Simulation summary

Compound; Space group; System; Method; Remark; Maximum zone-center phonon frequency (no LO-TO splitting) [cm⁻¹]
Ti5VC6; P-3m1; -; PET-OMat-S (machine-learned potential); without LO-TO splitting; 704
Au3 Li1; #123; lattice fixed to that of Au3Zn; HSE06 hybrid DFT; without LO-TO splitting; 362